Simulation summary

DFT (LDA) run on MgNi₂P₂ (100) surface (I4/mmm, #139), 5.7-Å-thick slab (remark: doubtful: it includes the strain energy of another functional's geometry) finished: surface energy = 1.32 J m⁻²
DFT-HSE06 run on Mg₄Hf₃ZrRh₄Ga₄ (P-43m, #215) (remark: doubtful: it includes the strain energy of another functional's geometry) finished: ΔH_mix relative to MgHfRhGa (F-43m) and MgZrRhGa (F-43m) = -0.095 meV/atom
DFT (LDA) run on LiScAuAl (110) surface (F-43m, #216), 6.8-Å-thick slab finished: work function φ = 3.33 eV
DFT-r2SCAN run on Ru₃PtGeSi₃ (110) surface (P4mm, #99), 8.5-Å-thick slab finished: surface energy = 0.93 J m⁻²
DFT-HSE06 run on AlB2-type ScB2 (P6/mmm), P substituting for B, 1 in 16 finished: ΔE_sub = -0.18 eV
r²SCAN+D3(BJ) run on arsenic(V) sulfide (As₂S₅) (C2/c, #15), phosphorus substituting for arsenic (P_As), substitution level 1/8 finished: lattice parameter along the a axis = 14.21 Å, b = 8.612 Å, length of lattice vector c = 6.174 Å, average of the 3 shortest interatomic distances from the doping site = 2.148 Å, atomic volume change ΔΩ/Ω0 = -0.635 %
DFT-r2SCAN run on CuPtSb (110) surface (F-43m, #216), 8.6-Å-thick slab finished: average nearest-neighbor distance ⟨dNN⟩ = 2.565 Å, height difference between the highest and lowest nuclei in the film = 6.939 Å, shortest interatomic distance d_min = 2.523 Å
PET-OMat-S (machine-learned potential) run on ordered PbS₀.₅Se₀.₅ (P4/nmm, #129), neutral selenium-on-lead antisite defect (Se_Pb) (next to 5 S and 1 Se), 32-atom supercell, referenced to the pure elements finished: ΔEf = 2.56 eV
DFT-r2SCAN run on RuInO₄, slab cut parallel to the (001) plane, film thickness ~8 Å, plane indexed on the ordered lattice, S replacing the outermost O atoms finished: calculated bandgap = 0.00 eV
optB88-vdW run on TlCuMnSe₂ (I-4m2, #119), neutral missing selenium atom (v_Se), 25-atom supercell, referenced to the pure elements (remark: not the ground state; doubtful: it includes the strain energy of another functional's geometry) finished: ΔEf = 3.13 eV
rigid-ion Morse (force field) run on ordered Sr₀.₈Ca₀.₂O (001) surface (I4/m, #87), 7.6-Å-thick slab finished: surface energy = 0.61 J m⁻²
DFT-PBEsol run on BaB6 (Pm-3m), neutral Ba vacancy, 28-atom cell finished: average outward movement of the atoms coordinating the defect site = -0.013 Å, maximum change in position of a host atom = 0.016 Å
DFT-r2SCAN run on ScBi₂InO₆ (R3, #146), lead substituting for bismuth (Pb_Bi) (site 2 of 2), substitution level 1/8 finished: lattice parameter along the a axis = 5.791 Å, length of lattice vector c = 14.52 Å, average of the 6 shortest interatomic distances from the doping site = 2.417 Å, atomic volume change ΔΩ/Ω0 = -0.555 %
SevenNet-0 (machine-learned potential) run on WPt3Ni (C2/c) finished: bulk modulus K = 242 GPa
DFT-r2SCAN run on CsRb₂Ag₃BiSb (R3m, #160) finished: bulk modulus K = 18 GPa
r²SCAN+D3(BJ) run on In₅Ga₂As₃Sb₄ (Cm, #8), zinc substituting for gallium (Zn_Ga) (next to 1 As and 3 Sb), substitution level 1/6 (remark: doubtful: it includes the strain energy of another functional's geometry) finished: ΔE_sub = 0.44 eV